DFT results

Formula, Symmetry, Case, Theory, Result
beta-Si3N4, P63/m, "O on N's site, 2c (on the threefold axis) N site, charge +1", r²SCAN, O–Si distance to the 3 nearest Si neighbors 1.80 Å; O–Si stretching force constant for the 3 nearest Si neighbors 5.0 eV/Å²
4H-SiC, -, "O(C), polytype: 4H, site: C (hexagonal), charge: +1, unpaired electrons: 1", r²SCAN, distance between O and its nearest Si neighbour 1.83 Å; bond-stretching force constant k between O and its nearest Si neighbor 3.3 eV/Å²; 2nd to 3rd shortest O–Si interatomic distance 1.85 Å; radial force constant kr between O and each of the 2nd to 3rd closest neighbouring Si atoms 2.4 eV/Å²; O–Si distance (4th nearest Si atom) 2.59 Å; bond-stretching force constant k between O and its 4th closest Si atom 2.7 eV/Å²